Computed values

We ran DFT (r2SCAN) on N on O's site near the interface of amorphous HfO2 on amorphous InGa3Zn2O8 (1.5 Å into the amorphous InGa3Zn2O8 from interface 1, at a site bonded to 2 Ga + 1 Hf, Fermi level at the VBM of amorphous InGa3Zn2O8, against N2 molecules and O2 molecules) (remark: one site in one model; a nearby site is lower; a lower state of another sort isn't counted; includes a wider rearrangement of the stack; not converged with the cell's size; an unsure charge correction; not checked against measurements) and found that its formation energy (charge +3) is -0.83 eV.
We ran HSE06 on r2SCAN+rVV10 geometries on wurtzite ZnO with Be on 8.33% of the cation sites ((0001) film at +3% biaxial strain, one quasi-random Zn44Be4O48 cell, lowest unconstrained path found for polarization reversal in 48 formula units) and found that its calculated band gap (at the transition state) is 2.84 eV.
When the V_N-Hᵢ associate in beta-silicon nitride [P6₃/m] (3-fold Si-coordinated N site, mean distance 1.73 Å, total magnetic moment 0 μB for q = 0 and 1 μB for q = -1, metastable configuration for q = -1) is calculated with HISS (remark: one charge is never the lowest (negative U); this method missed its lab check), the transition level above valence band (0/-1) is 5.41 eV and the transition level below conduction band (0/-1) is 1.22 eV.
We ran ωB97X-D3(BJ) on the gas-phase reaction Ir(OH)₂F₄ + H₂O → Ir(OH)₃F₃ + HF and found that its reaction entropy at 298 K and 1 bar is -23.3 J/(mol K) and its zero-point contribution to the reaction enthalpy is 0.8 kJ/mol.
We ran RPBE on r2SCAN geometries on the recoil ejection of O from the surface of fluorinated bixbyite In₂O₃(111) (3.4 bridging F nm⁻²) (oxygen at a depth of 1.83 Å from the slab's highest atom, attached through 4 O–In bonds, recoiling perpendicularly outward, 0 K, 1.78 nm² cell) (remark: not checked against measurements) and found that its frozen-atom removal energy (to take neutral O far away with every atom frozen) is 5.69 eV.
When Bi_Mg in rutile magnesium fluoride is calculated with r2SCAN with HSE06 band edges (remark: spin-orbit coupling matters here, and is left out; a charge may not be stable; an unsure finite-size correction; the host's gap may be too narrow), the transition level above valence band (-2/-3) is 9.18 eV and the transition level below conduction band (-2/-3) is 0.29 eV.
We ran ωB97M-V//ωB97X-D3(BJ) on the gas-phase dissociation Se(OiPr)2⁺ → Se(OiPr) + OiPr⁺ (rearranged) (remark: not checked against measurements) and found that its dissociation energy at 0 K is 0.18 eV.
We ran binary-encounter-Bethe (BEB) theory on G0W0 levels//ωB97X-D3(BJ) on gaseous ScCl2(SH) (name: dichloro(sulfanyl)scandium) (remark: not checked against measurements) and found that its total electron-impact ionization cross section at 12 eV is 0.382 Å², its total electron-impact ionization cross section at 15 eV is 2.66 Å², its total electron-impact ionization cross section at 20 eV is 6.39 Å², its total electron-impact ionization cross section at 30 eV is 10.9 Å², its total electron-impact ionization cross section at 50 eV is 14.1 Å² and its total electron-impact ionization cross section at 70 eV is 14.5 Å².
We ran harmonic transition-state theory on r2SCAN+rVV10//rev-vdW-DF2 on the reaction Al(N(CH3)2)2(Cp)* → Al(N(CH3)2)2* + (Cp)* on Al/Cu-terminated η2-CuAl(001) (axes b < c < a) (remark: the same calculation in rev-vdW-DF2 missed its lab check on barriers; an adsorbate's ring lies on the surface, and has nearly left its metal; the barrier may be too low, as DFT didn't follow the whole path) and found that its log10 of the forward rate constant in s⁻¹ (200 °C) is 6.0, its log10 of the forward rate constant in s⁻¹ (300 °C) is 7.6 and its log10 of the forward rate constant in s⁻¹ (400 °C) is 8.6.
We ran HSE06-D3(BJ)//r2SCAN+rVV10 on the etch step (*Ge)SiH3 → *GeH + SiH2(g) (SiH2 leaving) on Ge(111), with one H on each top Ge atom (1.25 nm² cell) (remark: r2SCAN+rVV10 missed its lab check on desorption) and found that its reaction energy (to the separated products) is 3.17 eV.
When the gas-phase addition W((CH3)3CN)2(N(CH3)2)2 + HCl → W((CH3)3CNH)((CH3)3CN)(N(CH3)2)2Cl is calculated with r2SCAN-D4//ωB97X-D3(BJ) (remark: not checked against measurements), the activation enthalpy at 298 K (from separated reactants, singlet path) is -50.9 kJ/mol.
When GaN (space group P63mc) doped with 2.7×10²¹ cm⁻³ Bi (6.25% of the N sublattice) (periodically doped with neutral impurities, r2SCAN cell parameters from before doping, excluding SOC) is calculated with HSE06 on r2SCAN geometries (remark: not checked against measurements; other states lie between the host-like edges), the calculated gap between the doped cell's filled and empty bands (at the sampled k-points) is 0.316 eV.
We ran hybrid DFT (HSE06) on the C_N-S_N associate in zincblende boron nitride (lowest-energy structure taken separately for each charge) (remark: not checked against measurements) and found that its change in formation energy at a hydrostatic volume change of -1.5% (charge +1, Fermi level at the valence band top) is 415 meV, its change in formation energy at a hydrostatic volume change of +1.5% (charge +1, Fermi level at the valence band top) is -406 meV, its change in formation energy at -2% biaxial strain in the (001) plane in the most favourable orientation (charge +1, Fermi level at the valence band top) is 836 meV, its change in formation energy at +2% biaxial strain in the (001) plane in the most favourable orientation (charge +1, Fermi level at the valence band top) is -724 meV, its change in formation energy at -1% strain under uniaxial stress along [110] in the most favourable orientation (charge +1, Fermi level at the valence band top) is 187 meV and its change in formation energy at +1% strain under uniaxial stress along [110] in the most favourable orientation (charge +1, Fermi level at the valence band top) is -181 meV.
We ran HSE06 on r2SCAN geometries on an O atom (bonded to 1 Ga and 3 Zn; 3.39 Å from the defect) at interstitial H (charge -1; as a hydroxyl; nearest metals Zn at 2.5 Å, Zn at 2.5 Å, Zn at 3.3 Å, Zn at 3.4 Å and Zn at 3.6 Å) in amorphous Ga-Zn oxide (Ga:Zn = 1:5) (remark: such values missed their lab check; a learned potential made the glass; it may ionize in a larger cell; metals trap two of the electrons, and in HSE06 such forms are almost never as stable as charge +1) and found that its quadrupole coupling C_Q of ¹⁷O is 4.27 MHz.
When Y on Zr's site next to a vacancy of O in HfZrO4 [Pc] (polar orthorhombic phase, Hf and Zr in alternate (001) planes, charge +2, spin 1/2, on the O site with 1 Hf and 2 Zr at a mean 2.11 Å, about C1 symmetry, nucleus: O with 2 Hf at 2.03 to 2.19 Å and 1 Zr at 2.15 Å, 4.97 Å from the atom with the most spin) is calculated with DD-PBE0 on HSE06 geometries, the isotropic ¹⁷O hyperfine coupling a is -3.46 MHz, the axial ¹⁷O hyperfine coupling b (A∥ = a + 2b) is -4.04 MHz, the quadrupole coupling eQVzz/h of ¹⁷O is 1.63 MHz and the net spin on the atom (in its Voronoi cell) is 0.023 electrons.
We ran DFT (PBEsol) on the band of the Si-O stretch of OH bonded to Si (mixed with the bend of OH bonded to Si; motion of the slab's own bonds; the higher in wavenumber of 2 such; 6 modes per cell) at the reacting site before the step O-HfCl3* + Me2NNH2 → O-HfCl2(NHNMe2)* + HCl (earlier: HfCl4 binds at O-H and loses Cl as HCl) on low-cristobalite SiO₂(101) (single-silanol coverage: 4.9 nm⁻²) (cell covering 1.6 square nanometres) (remark: not checked against measurements; rough, from few k-points) and found that its infrared intensity (per cell, summed over both in-plane directions) is 480 km/mol.
We ran binary-encounter-Bethe (BEB) theory on G0W0 levels//ωB97X-D3(BJ) on gaseous HNO3 (name: nitric acid) (remark: not checked against measurements) and found that its total electron-impact ionization cross section at 200 eV is 5.59 Å², its total electron-impact ionization cross section at 500 eV is 3.58 Å² and its total electron-impact ionization cross section at 1000 eV is 2.25 Å².
We ran LAK on r2SCAN geometries on an In atom (bonded to 6 O; 3.77 Å from the defect) at an O vacancy holding one H (charge +1; as H on metal; the missing O was bonded to 4 In; nearest metals In at 2.1 Å, In at 2.2 Å, In at 2.2 Å, In at 2.4 Å and In at 3.8 Å) in amorphous In-Zn oxide (In:Zn = 5:1) (remark: such values missed their lab check, which had only other elements; a learned potential made the glass; includes a lasting rearrangement of the glass) and found that its quadrupole coupling C_Q of ¹¹⁵In is 138 MHz.
When the reaction TiCpCl3* → TiCl3* + (Cp)* on Al-terminated γ-TiAl(110) precovered with 7.3 CH3 per nm² (1.37 nm² of surface per periodic cell) is calculated with r2SCAN+rVV10//rev-vdW-DF2 (remark: the same calculation in rev-vdW-DF2 missed its lab check on clean surfaces' barriers; the saddle has no imaginary mode on a rigid slab; the surface itself rearranges; the energy of spin polarization is rev-vdW-DF2's; the program warned about an electronic state; counts from the reactant's rearranged layer; a lower path may have been missed; DFT didn't follow the whole path; the slab's lower magnetic state isn't used), the energy of the transition state relative to the gas-phase reactant is 0.86 eV.
We ran DD-RSH-CAM on K on Al's site in α-AlF3 [R-3c] (remark: this charge state isn't settled) and found that its distance from the K atom to its nearest neighbour, F (charge +4) is 2.44 Å, its displacement of the K atom from the lattice site (charge +4) is 2.61 Å, its distance from the K atom to its nearest neighbour, F (charge +3) is 2.49 Å, its displacement of the K atom from the lattice site (charge +3) is 1.13 Å, its distance from the K atom to its nearest neighbour, F (charge +2) is 2.35 Å and its displacement of the K atom from the lattice site (charge +2) is 1.13 Å.
We ran collision-limit rate theory on ωB97M-V//ωB97X-D3(BJ) on the ligand redistribution TaH₃I₂(g) + BH₃(g) → TaH₄I(g) + BH₂I(g) (remark: not checked against measurements; no saddle was found, and the real rate may be far lower; the pair may be trapped as a complex) and found that its log10 of an upper bound on the rate constant in cm³ molecule⁻¹ s⁻¹ (100 °C, high-pressure limit) is -24.5, its log10 of an upper bound on the rate constant in cm³ molecule⁻¹ s⁻¹ (200 °C, high-pressure limit) is -21.1, its log10 of an upper bound on the rate constant in cm³ molecule⁻¹ s⁻¹ (300 °C, high-pressure limit) is -18.8 and its log10 of an upper bound on the rate constant in cm³ molecule⁻¹ s⁻¹ (400 °C, high-pressure limit) is -17.2.
When an adsorbed nickel cluster of 2 atoms on single-layer MoTe₂ (lowest-energy structure found, unreacted with the surface) is calculated with HSE06+D3(BJ)//r2SCAN+rVV10 (remark: the same calculation in r2SCAN+rVV10 missed its lab check; an atom lies within the surface; rests on an intact structure that is metastable against reacting with the surface; the flat form isn't level), the binding energy per atom against isolated adatoms (positive if bound) is -0.43 eV, the energy to detach one atom as an isolated adatom is -0.87 eV and the binding energy per atom against free atoms (positive if bound) is 2.73 eV.
When an O atom (bonded to 1 C at 1.18 Å; bonded to the added C; 2.0 Å into the amorphous SiO2 from the interface) at interstitial C (charge -1; spin moment 1 μB; 1.1 Å into the amorphous SiO2 from the interface) in a stack of SiO2 on 4H-SiC(1-100) is calculated with hybrid DFT (HSE06) (remark: one small model of the interface; includes a wider rearrangement of the stack; atoms move off their sites), the intrinsic-atomic-orbital (IAO) charge of O (ground state) is -0.35 e.
When an O atom (bonded to 2 In and 1 Zn; to 3 In and 1 Zn without the defect; 2.12 Å from the defect) at interstitial H (charge +1; as a hydroxyl; nearest metals In at 2.6 Å, In at 2.6 Å, In at 2.8 Å, Zn at 2.9 Å and Zn at 3.1 Å) in amorphous In-Zn oxide (In:Zn = 1:1) is calculated with DFT (r2SCAN) (remark: not checked against measurements; a learned potential made the glass; without the cell's charged background, about 0.2 eV higher per unit of positive charge; with the core hole its sign may differ), the initial-state O 1s binding-energy shift (relative to its element's mean in the defect-free film) is -0.35 eV and the initial-state O 1s binding-energy shift (relative to the same atom without the defect) is -0.26 eV.
We ran r2SCAN with a full core hole on an O atom (neighbours Ga at 1.86 Å (which has 4 O), Ga at 1.86 Å (4 O), Ga at 1.93 Å (4 O)) in Ga₂O₃ with an amorphous structure (undefected host, quenched structure no. 6, broadening width 1 eV, energies corrected to reproduce the experimental peak in ZnO) (remark: such values missed their lab check; a learned potential made the glass) and found that its onset of the O K-edge absorption (where the cross-section reaches 0.25 Mb) is 533.44 eV, its centroid of the O K-edge absorption (over 528 to 548 eV) is 538.78 eV, its peak energy of the O K-edge absorption (1st of 2 peaks) is 534.9 eV and its peak energy of the O K-edge absorption (2nd of 2 peaks) is 538.0 eV.
We ran DFT (r2SCAN) on Zn substituting for Ru at the Σ3 (111)[1-10] symmetric tilt grain boundary in CsCl-type RuAl (1.62 solute atoms per nm²) and found that its shortest Zn-Ru distance is 2.46 Å, its shortest Zn-Al distance is 2.53 Å, its Bader charge of the Zn solute is -0.50 e and its expansion normal to the boundary, relative to the clean one is 0.02 Å.
We ran DD-RSH-CAM on Pd on Al's site in AlSb [F-43m] and found that its emission width at 300 K (hole capture at charge -2) is 0.21 eV.
We ran r2SCAN+rVV10 on the reaction Br* + H* → HBr (ligand's removal by adsorbed hydrogen; following HBr → Br* + H*) on Pt(111) clean surface (cell cross-section 1.07 nm² parallel to the surface) (remark: its electronic state is in doubt; the saddle covers only part of the step; the saddle may be that of another motion) and found that its H-Br distance at the transition state (a bond that the reaction forms) is 3.75 Å, its H-Pt distance at the transition state (a bond that the reaction breaks) is 1.59 Å, its Br-Pt distance at the transition state (a bond that the reaction breaks, shortest of 3) is 2.57 Å, its Br-Pt distance at the transition state (a bond that the reaction breaks, longest of 3) is 2.59 Å and its lower bound on the transition state's imaginary frequency is 507 cm-1.
When Au_Si in 4H-silicon carbide (4H crystal, hexagonal (h) silicon lattice site, Q = 0, electron spin 3/2, roughly C3v defect geometry) is calculated with r2SCAN on HSE06 geometries, the net spin on all the Au atoms is 0.61 electrons, the net spin on all the C atoms is 2.15 electrons and the net spin on all the Si atoms is 0.24 electrons.
When an O atom (neighbours Ga at 1.88 Å (which has 4 O), Ga at 1.88 Å (5 O), In at 2.07 Å (5 O); 3.93 Å from the defect) at an O vacancy (charge 0; the missing O was bonded to 2 In, 1 Ga and 1 Zn; nearest metals Zn at 1.5 Å, In at 1.9 Å, Ga at 2.1 Å, In at 3.0 Å and Ga at 3.6 Å) in a-InGaZnO₄ obtained at a quenching rate of 3 K ps⁻¹ (spectral broadening 1 eV, measured ZnO peak used as the energy calibration standard) is calculated with r2SCAN with half a core hole (remark: such values missed their lab check; a learned potential made the glass; includes a lasting rearrangement of the glass), the onset of the O K-edge absorption (where the cross-section reaches 0.25 Mb) is 532.28 eV, the centroid of the O K-edge absorption (over 528 to 548 eV) is 539.07 eV, the peak energy of the O K-edge absorption (1st of 2 peaks) is 537.4 eV and the peak energy of the O K-edge absorption (2nd of 2 peaks) is 546.6 eV.
We ran LAK on r2SCAN geometries on an O atom (bonded to 3 In and 1 Ga; 2.36 Å from the defect) at an O vacancy holding two H (charge 0; as two H on metals; the missing O was bonded to 2 In and 2 Ga; nearest metals In at 1.9 Å, Ga at 2.1 Å, In at 2.1 Å, Ga at 2.9 Å and Ga at 3.4 Å) in amorphous ternary oxide containing indium and gallium in a mole ratio of 2 to 1 (remark: such values missed their lab check; a learned potential made the glass; includes a lasting rearrangement of the glass) and found that its quadrupole coupling C_Q of ¹⁷O is -1.83 MHz.
When gaseous BMe2(OH2) (name: aquadimethylboron) is calculated with G0W0@ωB97X-D3(BJ)//ωB97X-D3(BJ) (remark: not checked against measurements), the binding energy of occupied level 1 (counted from the highest, with levels of like energy grouped) is 6.1 eV, the binding energy of occupied level 2 (counted from the highest, with levels of like energy grouped) is 11.0 eV, the binding energy of occupied level 3 (counted from the highest, with levels of like energy grouped) is 12.4 eV, the binding energy of occupied level 4 (counted from the highest, with levels of like energy grouped) is 12.7 eV, the binding energy of occupied level 5 (counted from the highest, with levels of like energy grouped) is 13.2 eV and the binding energy of occupied level 6 (counted from the highest, with levels of like energy grouped) is 13.8 eV.